Calculated properties

| crystal | case | functional | remark | lower bound on log₁₀(r_W,ox/r_SiO2) for oxidized W at 250 °C | lower bound on log₁₀(r_W,ox/r_SiO2) for oxidized W at 400 °C | lower bound on log₁₀(r_W,ox/r_SiO2) for oxidized W at 550 °C | upper bound of the log10 uptake-rate ratio of oxidised W to SiO2 at 250 °C | upper bound of the log10 uptake-rate ratio of oxidised W to SiO2 at 400 °C | upper bound of the log10 uptake-rate ratio of oxidised W to SiO2 at 550 °C |
|---|---|---|---|---|---|---|---|---|---|
| OH-terminated amorphous WO3 (4.1 groups/nm², a model for natively oxidized W) compared to OH-terminated amorphous SiO2 (4.1 groups/nm²) | initial uptake of MoO2Br2 with no inhibitor, precursor at 10 Pa | transition-state theory on r2SCAN+rVV10 (no better than guessing on published processes) | this method missed its lab check on sticking probabilities; first steps on ideal surfaces, not a film's selectivity; one patch of a glass that a learned potential made; the limits are for a further step that takes 1 s or no time; the slab has a lower form; this approach missed its lab check on selectivity | -1.4 | -1.1 | -0.9 | 3.0 | 2.4 | 2.0 |